Calculated properties

r²SCAN run on low-density a-InGaZnO₄ (ρ = 5.24 g/cm³), Ga atom (with a share of the trapped electrons; neighbours O at 1.81 and 1.94 Å; H at 1.82 Å; nearest metal In at 2.61 Å; 1.72 Å from the defect) at an O vacancy holding one H (charge -1; as H on metal; the missing O was bonded to 2 Ga and 1 Zn; nearest metals Ga at 1.7 Å, Ga at 1.8 Å, Zn at 3.1 Å, Zn at 3.3 Å and In at 3.4 Å) (remark: such values missed their lab check; a learned potential made the glass; metals trap two of the electrons, and in HSE06 such forms are almost never as stable as charge +1) finished: C_Q(⁷¹Ga) = -32.9 MHz, ηQ = 0.82
ωB97M-V//r2SCAN+rVV10 run on amorphous SiO2 with 4.1 OH per nm², full inhibitor layer of isopropanol (bound by iPrOH → C3H7O* + H*, opening a bond of the surface), 1.45 nm² cell, 1.4 molecules per nm² (remark: r2SCAN+rVV10 missed its lab check on layers' densities and losses; one more molecule would fit; one patch of a glass that a learned potential made; sensitive to the site; the layer with a gap isn't in its best packing; the slab has a lower form; this layer may not form) finished: ΔE_rxn for re-adsorbing the most weakly bound molecule = -1.99 eV
ωB97M-V/SMD//B3LYP-D4 run on the aqueous cleavage of the Si-O bond of SiH(OH)2-OSiH3 (a cluster model of hydrogen silsesquioxane) by water, 3 further explicit waters, in pure water, associative path (remark: this method missed its lab check) finished: Gibbs energy change ΔG for forming the prereaction complex from the separated reactants at 25 °C = 12.5 kJ/mol, ΔGIM relative to the sum of the isolated reactants (adduct intermediate, T = 25 °C) = 82.9 kJ/mol, Gibbs free energy of the product complex relative to the separated reactants at 25 °C = 22.8 kJ/mol
PBEsol run on wurtzite GaN with Sc on 33.3% of the cation sites, (0001) film at +3% biaxial strain, one quasi-random Ga32Sc16N48 cell, single domain (remark: the same calculation in r2SCAN+rVV10 missed its lab check) finished: effective thin-film piezoelectric coefficient d33,f (substrate-clamped, along the surface normal) = 17.86 pm/V
rev-vdW-DF2 with HSE06 band edges run on MgO (Fm-3m), K on Mg's site, with the pure elements as reservoirs (remark: not checked against measurements) finished: defect formation energy with EF halfway between the VBM and CBM = 5.49 eV, preferred defect charge q with the electron chemical potential at mid-gap = -1 e
optB88-vdW//rev-vdW-DF2 run on the reaction CH3F* → CH3* + F* on Mo/N-terminated β-Mo2N(001) (remark: the same calculation in rev-vdW-DF2 missed its lab check) finished: activation barrier relative to the adsorbed reactant = 0.73 eV, ETS relative to the gas-phase reactant = 0.19 eV
rev-vdW-DF2 run on formation of Al(N(CH₃)₂)Br* and N(CH₃)₂* from Al(N(CH₃)₂)2Br* on the Al-terminated (110) facet of γ-phase TiAl finished: r(Al···N) of the scissile bond in the transition structure = 2.98 Å, imaginary frequency of the transition state (magnitude, rigid slab) = 106 cm^-1, net charge on the adsorbate at the saddle point (Bader partitioning) = -1.45 e, ZPE difference between transition state and initial state = -0.05 eV
r2SCAN+rVV10//rev-vdW-DF2 run on reaction Ir(Cp)* → Ir(cyclo[CCHCHCHCH])* + H* on Ir(211) (remark: this method puts whole depositions too far uphill) finished: reaction energy for separately adsorbed reactants and products = -0.32 eV
BEEF-vdW on rev-vdW-DF2 geometries run on bare W(110), ordered monolayer of the alcohol C8H18O (R-OH → RO* + ½ H2, R = octyl), 3.54 molecules per nm², 1 per cell (remark: not checked against measurements) finished: monolayer formation energy per molecule from the uncoated substrate and the vapor (negative values favorable) = -1.73 eV, work function Φ of the uncoated substrate = 5.05 eV
PBEsol run on diamond-cubic germanium, diffusion of interstitial lithium, path: the lowest for long-range travel, charge +1 (remark: the same calculation in r2SCAN missed its lab check) finished: lowest principal value of the elastic dipole difference, saddle point minus orientation-averaged ground state (positive = expansive) = -0.4 eV, middle eigenvalue of ΔP = P_saddle − ⟨P_ground state⟩, with ⟨ ⟩ the average over orientations (positive for lattice expansion) = 2.0 eV, maximum eigenvalue of the elastic dipole difference P_saddle − ⟨Pgs⟩, with ⟨ ⟩ the average over orientations (positive = expansive) = 2.0 eV
PBEsol run on isolated Ru(ads) on biaxially strained Mo(110) (ε = −1.5%, compressive) (remark: the same calculation in r2SCAN+rVV10 missed its lab check on metal adatoms) finished: atomic adsorption energy with respect to the isolated atom (negative means binding) = -7.192 eV
r2SCAN on HSE06 geometries run on diamond cubic silicon, iridium at a substitutional site (IrSi), charge 0, spin 1/2, about C3v symmetry, nucleus: Si with 4 Si at 2.36 Å, 7.79 Å from the atom with the most spin, mean of 3 alike finished: spin density integrated over the atom's Voronoi cell = 0.008 electrons